{"formula": "Ca3Y2C10", "sg": "Immm", "xc": "r2SCAN meta-GGA", "contrast of the reflectance between polarisations at 633 nm [points]": 18, "mean ε2 of the transitions between bands from 800 to 2500 nm": 3.7, "mean absorption of a small sphere in water from 700 to 1350 nm [μm² per μm³]": 47.5, "mean absorption of a small sphere in water from 400 to 700 nm [μm² per μm³]": 7.9}
{"formula": "Y2Hg9Ge4F24", "sg": "P-3", "xc": "r2SCAN+D4", "contrast of the reflectance between polarisations at 633 nm [points]": 20}
{"formula": "La3Cu2O6", "sg": "I4/mmm", "xc": "r2SCAN meta-GGA", "contrast of the reflectance between polarisations at 633 nm [points]": 10, "mean ε2 of the transitions between bands from 800 to 2500 nm": 0.0, "mean absorption of a small sphere in water from 700 to 1350 nm [μm² per μm³]": 17.8, "mean absorption of a small sphere in water from 400 to 700 nm [μm² per μm³]": 5.1}
{"formula": "BaC6F", "sg": "P63/mmc", "xc": "r2SCAN meta-GGA", "contrast of the reflectance between polarisations at 633 nm [points]": 67, "mean ε2 of the transitions between bands from 800 to 2500 nm": 0.4, "mean absorption of a small sphere in water from 700 to 1350 nm [μm² per μm³]": 5.0, "mean absorption of a small sphere in water from 400 to 700 nm [μm² per μm³]": 41.1}
{"formula": "NH4WO3", "sg": "P-4m2", "xc": "r2SCAN meta-GGA", "contrast of the reflectance between polarisations at 633 nm [points]": 2, "mean ε2 of the transitions between bands from 800 to 2500 nm": 0.5, "mean absorption of a small sphere in water from 700 to 1350 nm [μm² per μm³]": 15.0, "mean absorption of a small sphere in water from 400 to 700 nm [μm² per μm³]": 38.4}
{"formula": "SrNbO3", "sg": "I4/mcm", "xc": "r2SCAN meta-GGA", "contrast of the reflectance between polarisations at 633 nm [points]": 1, "mean ε2 of the transitions between bands from 800 to 2500 nm": 0.3, "mean absorption of a small sphere in water from 700 to 1350 nm [μm² per μm³]": 50.2, "mean absorption of a small sphere in water from 400 to 700 nm [μm² per μm³]": 12.2}
{"formula": "Zn6ScHfN6", "sg": "P-3m1", "xc": "r2SCAN meta-GGA", "contrast of the reflectance between polarisations at 633 nm [points]": 7, "mean ε2 of the transitions between bands from 800 to 2500 nm": 2.1, "mean absorption of a small sphere in water from 700 to 1350 nm [μm² per μm³]": 9.7, "mean absorption of a small sphere in water from 400 to 700 nm [μm² per μm³]": 3.9}
{"formula": "Ba2NbO4", "sg": "I4/mmm", "xc": "r2SCAN meta-GGA", "contrast of the reflectance between polarisations at 633 nm [points]": 10, "mean ε2 of the transitions between bands from 800 to 2500 nm": 3.0, "mean absorption of a small sphere in water from 700 to 1350 nm [μm² per μm³]": 24.8, "mean absorption of a small sphere in water from 400 to 700 nm [μm² per μm³]": 2.8}
{"formula": "Cu5Te4", "sg": "Pmm2", "case": "wavelength: 633, thickness: 10", "xc": "r2SCAN meta-GGA", "contrast of the reflectance between polarisations at 633 nm [points]": 37}
{"formula": "BiScGaO4", "sg": "R-3m", "xc": "r2SCAN meta-GGA", "contrast of the reflectance between polarisations at 633 nm [points]": 9, "mean ε2 of the transitions between bands from 800 to 2500 nm": 0.0, "mean absorption of a small sphere in water from 700 to 1350 nm [μm² per μm³]": 22.6, "mean absorption of a small sphere in water from 400 to 700 nm [μm² per μm³]": 9.3}
{"formula": "PtAu2Al6", "sg": "Immm", "case": "wavelength: 633, thickness: 10", "xc": "GGA-PBEsol", "contrast of the reflectance between polarisations at 633 nm [points]": 0}
{"formula": "In3GeO6", "sg": "Ia-3", "xc": "r2SCAN meta-GGA", "contrast of the reflectance between polarisations at 633 nm [points]": 0, "mean ε2 of the transitions between bands from 800 to 2500 nm": 1.0, "mean absorption of a small sphere in water from 700 to 1350 nm [μm² per μm³]": 38.9, "mean absorption of a small sphere in water from 400 to 700 nm [μm² per μm³]": 3.5}